DD-r2SCAN run on 4H-SiC (P63mc), Al on Si's site next to interstitial F, on the hexagonal site of Si, net spin 0 μB at charge 0 and 1 μB at charge -1, in a metastable form at charge 0 (remark: a lower electronic state was found; one charge is never the lowest (negative U); such values missed their lab check) finished: vertical optical transition energy for electron ionization at q = -1 = 3.45 eV, vertical emission energy for recombination of a valence band hole with the defect in charge state -1 = 0.05 eV
r2SCAN with half a core hole run on amorphous In-Ga-Zn-O (In:Ga:Zn = 10:1:1), O atom (neighbours In at 2.05 Å (which has 5 O), In at 2.10 Å (5 O), In at 2.11 Å (6 O)), pristine structure from quench run 5, 1 eV line broadening, absolute energy scale set by the measured peak of ZnO (remark: such values missed their lab check; a learned potential made the glass) finished: O K-edge absorption onset at a cross section of 0.25 Mb = 531.16 eV, center of gravity of the O K-edge absorption from 528 to 548 eV = 538.16 eV, O K-edge XANES peak energy (peak 1 of 3) = 535.0 eV, O K-edge absorption peak energy (2nd of 3 peaks) = 537.5 eV, oxygen K-edge NEXAFS peak position (3rd peak out of 3) = 540.2 eV
LAK on r2SCAN geometries run on amorphous In-Ga oxide (In:Ga = 1:2), H atom (neighbours Ga at 1.71 Å (which has 4 O), In at 2.04 Å (5 O), In at 2.34 Å (5 O); nearest O at 2.40 and 2.41 Å) at an O vacancy holding one H (charge +1; as H on metal; the missing O was bonded to 3 In and 1 Ga; nearest metals Ga at 1.9 Å, In at 2.1 Å, In at 2.3 Å, In at 2.7 Å and In at 3.6 Å) (remark: such values missed their lab check, which had only other elements; a learned potential made the glass) finished: quadrupolar coupling C_Q(²H) = 0.045 MHz, η (EFG) = 0.67
RPBE + transition-state theory with a kT/h prefactor run on Ge dangling bond, two Ge and one Si backbonds, near the SiO2/Si0.25Ge0.75(001) interface with relaxed Si0.25Ge0.75, 0.5 Å into the Si0.25Ge0.75 from interface 2, total charge 0, reaction: Ge• + NH3 → Ge-NH2 + H (remark: one path at one site in one model; the bonds that change differ from those named; the released atom ends up bonded, not free; not checked against measurements) finished: log10(k_rev/s⁻¹) with zero-point energy correction at 125 °C = 10.6, log10(k_rev/s⁻¹) with zero-point energy correction at 400 °C = 11.8
DLPNO-CCSD(T)/CBS//B3LYP-D4 plus ωB97M-V/SMD solvation run on aqueous-phase breaking of the Si-H bond of SiH(OH)2-H by the F⁻ ion, 3 additional explicit waters, etchant concentration 1 mol/L, associative mechanism, alternative to the lowest-energy path located (remark: this method missed its lab check) finished: ΔG‡ at 25 °C (maximum rise in G from the reactants or any prior minimum) = 87.4 kJ mol⁻¹
r2SCAN+rVV10 run on unsupported w-AlN(0001) film (P6_3mc, 7 cation layers), 2×2 periodicity with 3 × (OH⁻ on the positive-polarization face + H⁺ on the negative-polarization face), In_Al doping of 1 per 33 Å² cell in the middle layers (remark: not checked against measurements) finished: mean doping-induced bond-vector change in cation layer 1 from the positive polar face = 0.01 Å, mean doping-induced bond-vector change in cation layer 2 from the positive polar face = 0.02 Å, mean doping-induced bond-vector change in cation layer 3 from the positive polar face = 0.07 Å, mean doping-induced bond-vector change in cation layer 4 from the positive polar face = 0.11 Å, mean doping-induced bond-vector change in cation layer 5 from the positive polar face = 0.05 Å, mean doping-induced bond-vector change in cation layer 6 from the positive polar face = 0.01 Å
CCSD(T)//ωB97X-D3(BJ) run on dissociative electron capture by gaseous Hf(GeH3)Cl3 to give Hf(GeH3)Cl2 + Cl⁻ (remark: not checked against measurements) finished: reaction threshold energy from thermochemistry at 0 K = 1.88 eV
ωB97M-V//ωB97X-D3(BJ) run on gas-phase abstraction Rh(Me-amd)(CO)2 + F → Rh(CH3NC(CH3)NCH2)(CO)2 + HF, Me-amd: N,N'-dimethylacetamidinate (remark: this method missed its lab check on transition metals' reaction enthalpies) finished: 298 K reaction enthalpy = -203.6 kJ mol⁻¹, ΔG_r at 1 bar and 100 °C = -207.2 kJ mol⁻¹, ΔG_r at 1 bar and 200 °C = -208.6 kJ mol⁻¹, ΔG_r at 1 bar and 300 °C = -210.2 kJ mol⁻¹, ΔG_r at 1 bar and 400 °C = -211.8 kJ mol⁻¹
r2SCAN+rVV10 on rescaled rev-vdW-DF2 geometries run on one Rh atom filling a single Co vacancy 4.1 Å beneath the Al/Co-terminated (110) facet of CoAl (remark: the same calculation in rev-vdW-DF2 missed its lab check on pure metals; the slab may have a lower magnetic state) finished: Rh-on-Co substitutional formation energy E_form with chemical potentials from the elemental solids (Co ferromagnetic) = -0.99 eV
LDA run on P21/c monoclinic phase of Hf0.5Zr0.5O2 with Pr dopants at 18.8% of cation sites and charge-neutralizing O vacancies at 4.69% of sites, zero stress, one Hf13Zr13Pr6O61 special quasirandom structure (SQS) (remark: not checked against measurements) finished: orientationally averaged ε_∞ = 4.96
dielectric-dependent range-separated hybrid r2SCAN run on Cs adatom defect in free-standing monolayer h-BN (remark: the electrons may not be bound; the conduction band edge is a weakly bound state; such values missed their lab check) finished: E_c − ε(0/+) = 2.89 eV
HISS run on an O vacancy with added 2 H near the interface of amorphous HfO2 on amorphous SiO2, 1.2 Å into the amorphous HfO2 from interface 1 (remark: one site in one model; a nearby site is lower; a lower state of another sort isn't counted; not checked against measurements) finished: binding energy against dissociation into 2 free H atoms (positive = bound), with charge +1 conserved = 4.27 eV
HSE06-D3(BJ)//r2SCAN+rVV10 run on otherwise bare AlSb(110), reaction Cl* + H* → HCl(g) (recombinative desorption) at two bonded surface atoms (Al-Cl and Sb-H), 1.61 nm² surface cell (remark: not checked against measurements) finished: net reaction energy to the desorbed, separated products = 1.71 eV, ΔE_r to the adsorbed product state, prior to desorption = 1.28 eV, E_des of the gaseous product = 0.43 eV
DD-RSH-CAM run on HfZrO4 (hafnium zirconate) (P-1), Hf-site Ag (AgHf), alloy with ordered site occupancies finished: maximum stable charge state, q_max = 1 e, minimum stable charge q_min = -3 e
r2SCAN+rVV10 run on amorphous HfO2 with 6.7 F per nm², Ga atom (bonded to 3 C, and to O of the surface) of intact adsorbed GaMe3, coverage 0.84 per nm² (remark: one small patch, and a learned potential made the glass; the surface is metastable, as it has a lower form) finished: shortest Ga-C bond distance = 1.94 Å, d_max(Ga–C) = 2.04 Å, Ga(adsorbate)-O(surface) bond distance = 2.12 Å, vertical position with respect to the top non-H surface atom prior to adsorption = -1.1 Å
CCSD(T)//ωB97X-D3(BJ) run on gas-phase dissociative ionization e⁻ + MoCpH(CO) → MoH(CO)⁺ + Cp + 2 e⁻ (remark: not checked against measurements; some of this molecule's thresholds have a large triples correction) finished: reaction threshold energy from thermochemistry at 0 K = 11.31 eV
HISS run on cubic CaF2 (calcium difluoride) (Fm-3m), Ca-site Y (YCa), M_tot = 1 μ_B at q = 0, M_tot = 0 μ_B at q = -1, metastable state at q = -1 (remark: one charge is never the lowest (negative U); one charge would lose its carrier to a band) finished: mass-weighted displacement ΔQ between charge states 0 and -1 = 2.54 amu^½ Å, largest shift in atomic position between the relaxed 0 and -1 charge states = 0.13 Å
RPBE//rev-vdW-DF2 run on adsorbed NH2 on the mixed Ru/Si-terminated (110) surface of CsCl-type RuSi with a precoverage of 6.2 N atoms per nm², surface cell area 0.97 nm² (remark: the same calculation in rev-vdW-DF2 missed its lab check on clean surfaces; the surface itself rearranges; an adsorbed state may be short-lived) finished: formation energy with NH3(g) and H2(g) as reference states = -0.05 eV, coverage-induced change in adsorption energy from the clean surface (positive if weaker) = -0.23 eV
PBEsol ΔSCF on r2SCAN+rVV10 geometries run on bare Ta(110) surface, surface Ta atom (bonded to 10 Ta, and to S of the adsorbate; level with the adsorbate-free surface's top heavy atom; one of 3 alike) beside reacted H2S (split into S (on Ta) and 2 × H (on Ta)), 0.81 nm⁻² coverage (remark: other products may be lower) finished: binding energy of the Ta 4f7/2 photoemission line (zero at the Fermi level, calibrated using one measured line) = 21.93 eV, XPS chemical shift of Ta 4f7/2 from the substrate component = 0.36 eV
RPBE//r2SCAN+rVV10 run on F-covered cubic TaN(100) at a coverage of 15.6 F atoms/nm², starting from the clean surface, removal of one surface atom as TaF5(g), 0.77 nm² surface cell (remark: not checked against measurements; a rebuilt layer, which a real surface needn't reach; an upper bound; r2SCAN+rVV10's magnetism here may be an artefact; the slab may be too thin; the starting surface has a lower form) finished: energy required for removal at the least strongly held site found, any ligands being taken from the surface = 3.89 eV
transition-state theory on r2SCAN+rVV10 run on one P atom interacting with a free-standing 1H-WS2 monolayer containing one V_S on its top face (remark: not checked against measurements; bonds of the sheet break open; new bonds form within the sheet; a lower path may be missing; the atom probably desorbs more easily than it passes; rough, by a factor of ten or more; no tunnelling) finished: lg k (s⁻¹) for through-sheet crossing from the site reached on landing from above, 25 °C = -101.2, log10 of the prefactor for crossing the barrier through the sheet in s⁻¹ (from where it lands from above, 25 °C) = 12.7, lg k (s⁻¹) for through-sheet crossing from the site reached on landing from above, 400 °C = -37.7, log10 of the prefactor for crossing the barrier through the sheet in s⁻¹ (from where it lands from above, 400 °C) = 12.8
r2SCAN+rVV10 run on 2D SnSiSeTe sheet with the SnS prototype structure, Si and Te on the upper face and Sn and Se on the lower face, uniform polarization reversal at fixed lattice, at the transition state (remark: not checked against measurements) finished: Sn–Te interatomic distance around Sn with 5 nearest neighbours = 2.86 Å, shortest tin–selenium distance for 5-coordinate tin = 2.89 Å, largest Sn-Se separation within the 5-atom coordination shell of Sn = 3.19 Å, Si–Se interatomic distance around Si with 5 nearest neighbours = 2.40 Å, shortest silicon–tellurium distance for 5-coordinate silicon = 2.86 Å, largest Si-Te separation within the 5-atom coordination shell of Si = 3.25 Å
optB88-vdW on rev-vdW-DF2 geometries run on bare hexagonal La2O3(0001), ordered monolayer of the carboxylic acid C5H10O2 (R-COOH → RCOO* + H*, R = butyl, H* on a surface anion), 3.74 molecules per nm², 2 per cell (remark: this kind of calculation missed its lab check; such changes were mostly too negative; includes a rearrangement of the surface) finished: ΔWF upon coating (vacuum-level offset, band bending not included) = -0.93 eV
rev-vdW-DF2 run on reaction Ru(PhEt)(chd)* → Ru(chd)* + PhEt* on Ru(10-15) precovered with 5.9 O per nm², 1.69 nm² cell, PhEt: ethylbenzene, chd: 1,3-cyclohexadiene (remark: this method missed its lab check on clean surfaces' barriers; the layer rearranges into a higher form than its reference, and a lower one may exist; the search may have missed a lower arrangement of the layer; the top lies below the separated reactants or products) finished: E_a,app (from the gas-phase reactant) = -3.31 eV